When wurtzite-structure ZnS (stress-free, uniform polarization reversal through the layered hexagonal structure) is calculated with DFT-r2SCAN, the spontaneous polarization (half the charge switched along c) is 63.5 μC/cm².
We ran DFT (LDA) on vacancy-compensated HfO$_2$:Y (space group Pca21, 6.25 at.% Y on a cation basis, 1.56% of O sites empty, dopants filling neighboring cation planes ⊥ c in turn) (zero stress, Hf$_{30}$Y$_2$O$_{63}$ supercell, homogeneous polarization switching via the tetragonal phase) and found that its spontaneous polarization (half the charge switched along c) is 52.2 μC/cm².
We ran DFT-PBEsol on wurtzite Al$_{0.75}$Sc$_{0.25}$N doped with O (6.25% of anion sites), charge-compensated by cation vacancies (2.08% of cation sites) (biaxially strained (-3%) (0001) film, single Al$_{35}$Sc$_{12}$N$_{45}$O$_3$ SQS, coherent polarization reversal through the layered hexagonal phase) and found that its spontaneous polarization (half the charge switched along c) is 128.3 μC/cm².
We ran DFT-r2SCAN on Hf$_{0.5}$Zr$_{0.5}$O$_2$ (Pca2₁) ((101)-oriented film at -3% epitaxial strain, biaxial, one Hf$_{16}$Zr$_{16}$O$_{64}$ special quasirandom structure, uniform switching in which polar layers become spacers and vice versa) (remark: not checked against measurements) and found that its spontaneous polarization (half the charge switched along c) is 57.9 μC/cm².